First-principles data

Q: What does r2SCAN+U give for CuFeHf₂O₆ in P1̄?
A: The calculated Eg^dir is 1.07 eV.

Q: What does r2SCAN+U give for sarcopside-type Ni3(PO4)2 in P21/c?
A: The bulk modulus B is 113 GPa.

Task: estimate the r2SCAN+rVV10 result for Cd₃TeO₅ in P2₁.
Answer: enthalpy of formation -1.21 eV atom⁻¹

Q: What does r2SCAN meta-GGA give for HfTi2N4 in C2/m?
A: The ρ is 7.60 g cm⁻³, the energy relative to competing phases is 40 meV atom⁻¹, the crystal binding energy relative to isolated atoms is 6.71 eV atom⁻¹ and the DOS at the Fermi level is 0.07 per eV per atom.

Q: What does r2SCAN meta-GGA give for the (0001) surface of Co2NiIr3 in P-62m?
A: The surface formation energy is 2.27 J/m2.

Q: What does r2SCAN+DMFT at 600 K with a fixed double counting, paramagnetic give for Li₂NiPt₆Ga₃ in I4/mmm (double counting: fixed, bands: r2scan, kelvin: 600)?
A: The energy gap from paramagnetic DMFT is 0.0 eV, the m*/m_band (DMFT) is 1.44, the DMFT-calculated electronic heat capacity coefficient per f.u. is 15.5 mJ/(mol K²), the max. long-lived local moment mz (DMFT, PM phase) is 0.35 Bohr magnetons and the largest DMFT instantaneous on-site magnetic moment (z component) is 1.00 Bohr magnetons.

Q: What does r2SCAN+U+rVV10 give for Ga₃TiO₆ in C2/m?
A: The volume per atom is 12.4 Å^3/atom.

Task: estimate the r2SCAN meta-GGA result for Cd₅Mn₂Fe₈Ga₆S₂₈ in P1.
Answer: volume per atom 22.4 Å^3/atom

Task: estimate the r2SCAN meta-GGA result for Sr₂N₃H in I4₁md.
Answer: enthalpy of formation -0.72 eV atom⁻¹

Task: estimate the r2SCAN+U result for Cu₂VO₅ in Pnnm.
Answer: volume per atom 13.1 Å^3/atom

Task: estimate the r2SCAN+U result for KMn₄F₁₂ in R3̄.
Answer: maximum local moment m_max 4.13 Bohr magnetons, μ_0M_s 0.80 T and lowest energy among non-FM spin configurations, referenced to FM 40 meV per magnetic atom

Task: estimate the r2SCAN+U+rVV10 result for CoSbF₆ in P3̄.
Answer: enthalpy of formation -2.40 eV atom⁻¹